DFT results

r²SCAN gives the carbon–titanium complex (C_{N}–Ti_{Al}) in wurtzite AlN (#186) (Cs-symmetric defect, net charge -1) an average C–Al bond length over 3 bonds to the defect C of 1.904 Å and a total spin magnetic moment of 1 μ_B.